r²SCAN+U predicts that rhombohedral Bi2NiGaO6 in R3 (for T = 300 K) has a phonon frequency below which 50% of the heat is carried of 43 1/cm and a phonon frequency below which 90% of the heat is carried of 106 1/cm.